Simulation summary

HISS gives a normal As-As bond with an extra S atom near the Al<sub>2</sub>O<sub>3</sub>/In<sub>0.5</sub>Ga<sub>0.5</sub>As(001) interface with As termination (1.2 Å deep in In<sub>0.5</sub>Ga<sub>0.5</sub>As, interface 1, top As-terminated In<sub>0.5</sub>Ga<sub>0.5</sub>As(001)/Al<sub>2</sub>O<sub>3</sub> interface) (remark: one site in one model; the passivant doesn't stay bonded at the defect; includes a wider rearrangement of the stack; the same calculation in HSE06 missed its lab check) an energy of the +1/0 transition level relative to the valence-band edge of In<sub>0.5</sub>Ga<sub>0.5</sub>As of 0.39 eV.